DFT results

compound, symmetry, system, method, remark, result
BAs, F-43m, "in shear on (001) along [110], other stresses relaxed", PBEsol, the same calculation in r2SCAN missed its lab check, ideal shear strength (first peak of the true stress) 30.0 GPa
AuSn, P6₃/mmc, "NiAs-type structure, in shear on (0001) along [2-1-10], other stresses relaxed", PBEsol, the same calculation in r2SCAN missed its lab check; in r2SCAN an instability sets in before the peak, ideal shear strength (first peak of the true stress) 4.87 GPa
TaAl₃, I4/mmm, "D022 structure, under a constant hydrostatic tension of 2 GPa, in shear on (001) along [010], other stresses relaxed, stress and strain counted from the hydrostatic state", r²SCAN, not checked against measurements; in r2SCAN an instability sets in before the peak, ideal shear strength (first peak of the true stress) 18.6 GPa; engineering shear strain at the peak stress 29.7 %
SrF₂, Fm-3m, "fluorite-type structure, in shear on (001) along [110], other stresses relaxed", r²SCAN, this method missed its lab check; in r2SCAN an instability sets in before the peak, ideal shear strength (first peak of the true stress) 6.34 GPa; ratio of the ideal strength to the shear modulus 0.192
Ni₂Si, Pnma, "Co2Si-type structure, axes b < a < c, in shear on (101) along [010], other stresses relaxed", RPBE, the same calculation in r2SCAN missed its lab check, ideal shear strength (first peak of the true stress) 8.24 GPa
In₂O₃, Ia-3, "bixbyite-type structure, in shear on (011) along [11-1], other stresses relaxed", r²SCAN, this method missed its lab check; earlier instabilities weren't tested, ideal shear strength (first peak of the true stress) 12.6 GPa
InAs, F-43m, "under a constant hydrostatic tension of 2 GPa, in shear on (111) along [11-2], other stresses relaxed, stress and strain counted from the hydrostatic state", RPBE, not checked against measurements, ideal shear strength (first peak of the true stress) 3.75 GPa; engineering shear strain at the peak stress 42 %
Sn, I41/amd, "white-tin-type structure, in shear on (110) along [001], other stresses relaxed", PBEsol, the same calculation in r2SCAN missed its lab check; in r2SCAN an instability sets in before the peak, ideal shear strength (first peak of the true stress) 1.84 GPa
ZrSi₂, Cmcm, "C49 structure, axes c < a < b, in shear on (100) along [001], other stresses relaxed", r²SCAN, this method missed its lab check; in r2SCAN an instability sets in before the peak, ideal shear strength (first peak of the true stress) 18.2 GPa; ratio of the ideal strength to the shear modulus 0.146
CdTe, F-43m, "in shear on (111) along [-1-12], other stresses relaxed", HSE06 on r²SCAN geometries, the same calculation in r2SCAN missed its lab check; in r2SCAN an instability sets in before the peak, ideal shear strength (estimated at r2SCAN's peak strain) 4.53 GPa
Nb, Im-3m, "in shear on (110) along [1-10], other stresses relaxed", PBEsol, the same calculation in r2SCAN missed its lab check; in r2SCAN an instability sets in before the peak, ideal shear strength (first peak of the true stress) 9.64 GPa
Co, P6₃/mmc, "in shear on (0001) along [1-100], other stresses relaxed", RPBE, the same calculation in PBEsol missed its lab check, ideal shear strength (first peak of the true stress) 5.45 GPa
NbSi2, P6222, "C40 structure, in shear on (0001) along [-12-10], other stresses relaxed", PBEsol, the same calculation in r2SCAN missed its lab check, ideal shear strength (first peak of the true stress) 22.0 GPa